- AuRu(PO₄)₂ in P1̄, no. 2: DFT (r2SCAN) electron band mass 2.50 mₑ
- Sr₂NiPoO₆ in C2/m, no. 12: r2SCAN+U electron band mass 0.51 mₑ
- Rb3EuV2O8 in P-3m1: DFT (r2SCAN) electron band mass 19.00 mₑ
- Na₂PbThSe₄ in P2/m, no. 10: r2SCAN+rVV10 electron band mass 1.00 mₑ
- C₁₀H₉ClN₄S in P1̄, no. 2: r2SCAN+rVV10 electron band mass 6.80 mₑ
- CaY2PtO6 in P21/c: DFT (r2SCAN) electron band mass 2.90 mₑ
- CsTlGa₂Cl₈ in R3̄, no. 148: r2SCAN+rVV10 electron band mass 0.61 mₑ
- CsPdTc2O8 in C2/m: DFT (r2SCAN) electron band mass 2.30 mₑ